DFT results

According to MACE-MPA-0 (machine-learned potential), TlSb2 (space group P6/mmm) has a lowest zone-centre optic mode frequency (negative when imaginary) of 22.74 cm⁻¹. According to AM05, CaSF (space group C2/m, monoclinic) has a lowest zone-centre optic mode frequency (negative when imaginary) of 101.2 cm⁻¹.